Simulation summary

Calculations on rhodium replacing cobalt (site 1 of 3) in UCo₃ (No. 12) (1 in 27) with DFT-r2SCAN yield a density of states within about 0.4 eV of the Fermi level of 1.473 states/eV per atom.
With HSE12, we obtain for the In₂AlN₃ (100) surface (No. 119) (6.7 Å film) an ionization potential of 5.94 eV.
Calculations on a neutral zirconium monovacancy (next to 2 S and 4 Se) in ordered Hf₀.₅Zr₀.₅S₀.₅Se₁.₅ (No. 10) (24-atom cell, from the pure elements) with PET-OMat-S+D3(BJ) (machine-learned potential) yield a formation energy of 7.16 eV.
Calculations on the ordered Cs₀.₄Li₀.₆I (010) surface (No. 12) (4.7 Å film) with DFT-PBEsol yield an ionization potential of 6.18 eV.